DFT results

## chalcopyrite CdGeAs2 (I-42d), neutral As-on-Ge antisite, 32-atom cell, from the pure elements
PBE+D3(BJ) results
remark: doubtful: it includes the strain energy of another functional's geometry
formation energy E_f: 1.0 eV

## MoRuN2 (molybdenum ruthenium nitride) (No. 194)
DFT-PBE results
enthalpy of formation: 0.1 eV/atom

## TiMoN2 (titanium molybdenum nitride) (No. 164), (10-10) slab, 4.9 Å slab
PET-OMAD-S (machine-learned potential) results
γ_surf: 1.8 J/m^2

## BC8 germanium, (110) slab, d_slab = 4.9 Å, hydrogen termination
DFT (LDA) results
computed minimum direct energy gap: 1.503 eV

## Li5Bi intermetallic (No. 155), (10-10) slab, 6.1 Å slab
DFT-PBEsol results
WF: 2.4 eV

## PbSnO2 (Imma)
SCAN results
computed minimum direct energy gap: 1.954 eV

## BaCu2As2 (barium copper arsenide) (No. 139), (100) slab, 4.2 Å slab
DFT-PBEsol results
WF: 3.2 eV

## TiGeSb (No. 129), (100) slab, 7.4 Å slab
DFT-PBEsol results
γ_surf: 1.4 J/m^2

## HgZnSSe (R3m), (11-20) surface, 6.1 Å film
DFT-PBEsol results
γ_surf: 0.3 J/m^2

## LaAlTa2O8 (Cm)
MACE-MPA-0 (machine-learned potential) results
Debye temperature from elastic constants: 275.1 K

## LiLaVO4 (P4/nmm), (100) surface, 7.6 Å film
DFT-PBE results
⟨dNN⟩: 2.005 Å
height difference between the highest and lowest nuclei in the film: 6.109 Å
shortest interatomic distance d_min: 1.732 Å

## B20 nickel monosilicide, (001) slab, 4.5 Å slab
DFT (LDA) results
density of electronic states g(E) within roughly 0.2 eV on either side of the Fermi level: 0.405 states/eV per atom